When ScNi2Ac3O9 [P-3m1, #164] is calculated with r2SCAN+U, the electron occupation of the 5f subshell per actinium atom is 0.4, the barycentre of the filled part of the Ac 5f band referenced to the Fermi energy is -2.70 eV, the electron occupation of the 2p subshell per oxygen atom is 4.8 and the barycentre of the filled part of the O 2p band referenced to the Fermi energy is -2.67 eV.
We ran r2SCAN+rVV10 on C5H9BCl3CuNO3 [Cc, #9] and found that its electron occupation of the 2p subshell per boron atom is 1.3, its DOS-weighted average of E − E_VBM over occupied B 2p states is -5.45 eV, its electron occupation of the 2p subshell per carbon atom is 2.8, its DOS-weighted average of E − E_VBM over occupied C 2p states is -5.54 eV, its electron occupation of the 2p subshell per oxygen atom is 5.0 and its DOS-weighted average of E − E_VBM over occupied O 2p states is -4.96 eV.
When Ga2LaKI6 [R3, #146] is calculated with r2SCAN+rVV10, the electron occupation of the 3p subshell per potassium atom is 6.0, the DOS-weighted average of E − E_VBM over occupied K 3p states is -14.04 eV, the electron occupation of the 5d subshell per lanthanum atom is 1.7, the electron occupation of the 4f subshell per lanthanum atom is 0.2, the DOS-weighted average of E − E_VBM over occupied La 4f states is -1.98 eV and the electron occupation of the 4s subshell per gallium atom is 1.9.
When Y5Ir3 [P4/ncc] is calculated with r²SCAN, the electron occupation of the 4d subshell per yttrium atom is 2.0, the barycentre of the filled part of the Y 4d band referenced to the Fermi energy is -2.44 eV, the electron occupation of the 5d subshell per iridium atom is 8.2 and the barycentre of the filled part of the Ir 5d band referenced to the Fermi energy is -2.66 eV.
When RaLi3As2 [C2/m, #12] is calculated with r²SCAN, the electron occupation of the 4s subshell per arsenic atom is 1.7, the DOS-weighted average of E − E_VBM over occupied As 4s states is -9.74 eV, the electron occupation of the 4p subshell per arsenic atom is 4.7 and the DOS-weighted average of E − E_VBM over occupied As 4p states is -1.78 eV.
When InCu4Dy [F-43m, #216] is calculated with r²SCAN, the electron occupation of the 5p subshell per indium atom is 2.8 and the barycentre of the filled part of the In 5p band referenced to the Fermi energy is -2.83 eV.
We ran r²SCAN on Ga3PdSc6 [P2_1/m, #11] and found that its electron occupation of the 4p subshell per gallium atom is 2.6 and its barycentre of the filled part of the Ga 4p band referenced to the Fermi energy is -2.22 eV.
We ran r2SCAN+rVV10 on MgCaCs2As2 [P-4m2, #115] and found that its electron occupation of the 5p subshell per cesium atom is 6.0, its DOS-weighted average of E − E_VBM over occupied Cs 5p states is -9.14 eV, its electron occupation of the 4s subshell per arsenic atom is 1.8, its DOS-weighted average of E − E_VBM over occupied As 4s states is -8.83 eV, its electron occupation of the 4p subshell per arsenic atom is 4.9 and its DOS-weighted average of E − E_VBM over occupied As 4p states is -0.69 eV.